Simulation summary

ωB97M-V//ωB97X-D3(BJ) gives the gas-phase dissociation BBr3(thf)⁻ (in loosely held pieces) → BBr2(thf) + Br⁻ (thf: tetrahydrofuran) (remark: not checked against measurements) a dissociation energy at 0 K of 1.22 eV.
ωB97M-V//ωB97X-D3(BJ) gives the gas-phase dissociation AlCl2(OtBu)⁺ → AlCl(OtBu)⁺ (rearranged) + Cl (remark: not checked against measurements) a dissociation energy at 0 K of 2.32 eV.
ωB97M-V//ωB97X-D3(BJ) predicts that the gas-phase dissociation Co(CO)2(NO)(CNMe)⁺ → Co(CO)(NO)(CNMe)⁺ + CO (CNMe: methyl isocyanide) (remark: not checked against measurements; far from the other functionals; spin-contaminated) has a dissociation energy at 0 K of 0.83 eV.
ωB97M-V//ωB97X-D3(BJ) predicts that the gas-phase dissociation MoCp(OH)2⁺ → Mo(OH)2 + Cp⁺ (remark: not checked against measurements; a ground state's spin is unsure) has a dissociation energy at 0 K of 5.69 eV.
ωB97M-V//ωB97X-D3(BJ) predicts that the gas-phase dissociation Ta(NtBu)Cl⁻ → Ta(NtBu)⁻ + Cl (remark: not checked against measurements) has a dissociation energy at 0 K of 5.89 eV.
ωB97M-V//ωB97X-D3(BJ) gives the gas-phase reaction GeCl$_2$Br$_2$⁻ → GeClBr$_2$⁻ + Cl (remark: not checked against measurements) a dissociation energy at 0 K of 1.99 eV.
ωB97M-V//ωB97X-D3(BJ) predicts that the gas-phase reaction Sn(SiH$_3$)$_4$⁻ → Sn(SiH$_3$)$_3$⁻ + SiH$_3$ (remark: not checked against measurements) has a dissociation energy at 0 K of 0.69 eV.
ωB97M-V//ωB97X-D3(BJ) gives F⁺ elimination from WF(NH$_2$)⁺ in vacuum to yield W(NH$_2$) (remark: not checked against measurements; a ground state's spin is unsure) a dissociation energy at 0 K of 15.94 eV.
ωB97M-V//ωB97X-D3(BJ) predicts that the gas-phase dissociation GeS2⁺ → GeS⁺ + S (remark: not checked against measurements) has a dissociation energy at 0 K of 2.45 eV.
ωB97M-V//ωB97X-D3(BJ) predicts that the gas-phase dissociation PCl2(OtBu)⁺ → PCl(OtBu) + Cl⁺ (remark: not checked against measurements) has a dissociation energy at 0 K of 7.66 eV.
ωB97M-V//ωB97X-D3(BJ) predicts that the gas-phase reaction ScCl$_3$(C$_2$H$_4$)⁻ → ScCl$_3$⁻ + C$_2$H$_4$ (remark: not checked against measurements) has a dissociation energy at 0 K of 0.84 eV.
ωB97M-V//ωB97X-D3(BJ) predicts that Br⁻ formation from gas-phase CBr$_3$⁻ by neutral loss of CBr$_2$ (remark: not checked against measurements) has a dissociation energy at 0 K of 1.29 eV.
ωB97M-V//ωB97X-D3(BJ) predicts that the gas-phase dissociation AsHPh⁻ → AsH + Ph⁻ (remark: not checked against measurements) has a dissociation energy at 0 K of 3.34 eV.
ωB97M-V//ωB97X-D3(BJ) gives the gas-phase dissociation InH3(NH3)⁻ (in loosely held pieces) → InH2(NH3)⁻ (as loosely held pieces) + H (remark: not checked against measurements) a dissociation energy at 0 K of 2.18 eV.
ωB97M-V//ωB97X-D3(BJ) predicts that the gas-phase dissociation IrCp(CO)(CNMe)⁺ → Ir(CO)(CNMe)⁺ + Cp (CNMe: methyl isocyanide) (remark: not checked against measurements; a ground state's spin is unsure) has a dissociation energy at 0 K of 4.81 eV.
ωB97M-V//ωB97X-D3(BJ) gives loss of Br⁻ from gaseous IrCl₂Br⁻ to give IrCl₂ (remark: not checked against measurements; a ground state's spin is unsure) a dissociation energy at 0 K of 2.11 eV.